{"formula": "Y3InN4", "sg": "R-3m", "case": "under +1.2% of biaxial strain in the (0001) plane ({111} on the underlying cubic axes)", "xc": "PBE", "a [angstrom]": 3.499, "lattice parameter c [angstrom]": 32.94}
{"formula": "BiTaSe4", "sg": "P2/m", "case": "sheet, 1 layer", "xc": "PBE+D3(BJ)", "enthalpy of formation [eV atom⁻¹]": -0.38}
{"formula": "ZnGa₂S₄", "sg": "R3̄m, #166", "case": "atomically thin sheet, thickness 1 layer", "xc": "PBE+D3(BJ)", "cleaving energy [J/m2]": 0.30}
{"formula": "Ti₂Ga", "sg": "P6₃/mmc, #194", "xc": "LDA", "electronic density of states near the Fermi level (within about 0.4 eV) [states/eV per atom]": 1.101}
{"formula": "Nb₃B₄", "sg": "Immm, #71", "case": "Cr(Nb) center (12-fold site), 16.7% Cr doping, -2% biaxial strain in the (001) plane", "xc": "r²SCAN", "electronic density of states near the Fermi level (within about 0.4 eV) [states/eV per atom]": 0.297, "spin polarization ratio near the Fermi energy [%]": 19.46, "net μ_spin per cell [Bohr magnetons]": 2.213, "maximum spin magnetic moment on a single atom [Bohr magnetons]": 2.242}
{"formula": "MgZn4O5", "sg": "I-4", "case": "(100) surface, 14.4 Å film", "xc": "PBEsol", "E_surf [J/m2]": 1.76}
{"formula": "Si-III", "case": "(110) surface, 4.7 Å layer with hydrogen surface passivation", "xc": "PBE", "E_surf with the bulk solid and H₂ molecules as reference states [J/m2]": 0.066}
{"formula": "NbS₂", "sg": "P4₂/mnm, #136", "case": "(001) surface, slab thickness = 8.2 Å", "xc": "LDA", "remark": "doubtful: it includes the strain energy of another functional's geometry", "E_surf [J/m2]": 1.09}